Calculated properties

Compound & Symmetry & System & Method & Result \\
\hline
Ca$_{3}$Zn$_{4}$(010) & Immm, No. 71 & slab thickness = 11.1 Å & DFT (PBEsol) & computed band gap 0.00 eV \\
NaH$_{4}$O$_{2}$I & P$\bar{1}$, No. 2 & point defect Te$_{I}$, 1 out of 6 & PET-OMat-S (machine-learned potential) & substitution energy 2.13 eV \\
Zr3As2 & - & (001) film, about 10 Å thick & DFT (PBEsol) & density of states within about 0.2 eV of the Fermi level 0.821 states/eV per atom \\
Zr5Ru6Al & Immm & neutral Zr vacancy (site 3 of 3), 24-atom cell, from the pure elements & r2SCAN meta-GGA & formation energy 4.87 eV \\
Hf3Ru2Ga & P4/mmm & - & r2SCAN meta-GGA & lattice constant a 3.262 Å; lattice constant c 9.750 Å; density 12.92 g/cm³; mean distance to the nearest neighbour 2.797 Å; mean distance from Hf to its 14 nearest neighbours 3.009 Å \\
TiAuAl(11$\bar{2}$0) & P6$_{3}$/mmc, No. 194 & slab thickness = 4.4 Å & r2SCAN meta-GGA & work function 4.71 eV \\
Sr$_{2}$CaAg$_{2}$ & P4/mbm, No. 127 & point defect Eu$_{Sr}$, 1 out of 12 & HISS & density of states within about 0.4 eV of the Fermi level 0.569 states/eV per atom; spin polarisation near the Fermi level 2.16 %; net spin moment of the cell 7.851 μB; largest spin moment on one atom 7.070 μB \\
CaIrO$_{4}$(010) & P2$_{1}$/c, No. 14 & slab thickness = 5.1 Å & r2SCAN meta-GGA & ionization energy 5.65 eV \\